Simulation summary

Zr₂Ta₂GeB₆ in P6̄m2
functional: r²SCAN
E_form: -0.8 eV atom⁻¹

junction between AlAs₀.₀₆₂₅P₀.₉₃₇₅ and ZnS₀.₅Te₀.₅ on GaAs₀.₇₂P₀.₂₈(110)
functional: HSE06 + SOC
remark: this method failed a lab check: barrier for electrons
conduction-band offset (ZnS₀.₅Te₀.₅ minus AlAs₀.₀₆₂₅P₀.₉₃₇₅): 0.534 eV

junction between ZnO and Mg₀.₃₇₅Zn₀.₆₂₅O on Al₀.₅₆₂₅Ga₀.₄₃₇₅N(101̄0)
functional: HSE06 + SOC
conduction-band offset (Mg₀.₃₇₅Zn₀.₆₂₅O minus ZnO): 0.461 eV
theoretical energy gap of ZnO: 2.49 eV
theoretical energy gap of Mg₀.₃₇₅Zn₀.₆₂₅O: 3.35 eV

cubic CdF₂(110)/cubic La₂Hf₂O₇(110) heterojunction
functional: r2SCAN+rVV10 with HSE06 band edges
valence-band offset (CdF₂ minus La₂Hf₂O₇): -1.64 eV
conduction-band offset (CdF₂ minus La₂Hf₂O₇): -2.32 eV

cubic NaF(100)/cubic Rb₂TeCl₆(100) stack
functional: r2SCAN+rVV10
work of separation: 0.149 J/m²
shortest interfacial contact distance: 2.84 Å
interfacial dipole: -0.155 eV

Fm-3m Pt(111) on Pnma LaGaO3(110)
functional: r2SCAN+rVV10
remark: this method failed a lab check: work of separation
work of separation: 1.21 J/m²

V(110) on La2SiO5(−101) (X1 oxyorthosilicate structure)
functional: r2SCAN+rVV10
interfacial distance: 1.49 Å

Fm-3m Ag(111) on Pm-3m TmTl(111)
functional: r2SCAN+rVV10
work of separation: 1.81 J/m²
shortest interfacial contact distance: 2.70 Å
work function of Ag minus that of TmTl: 1.42 eV